Simulation summary

compound, symmetry, theory, remark, magnetic moment per atom [μB per atom]
Y2MnFeO6, "P31m, #157", r²SCAN+U, the magnetic order is undecided, 0.03
VNi2, "Fd-3m, #227", r2SCAN meta-GGA, -, 0.62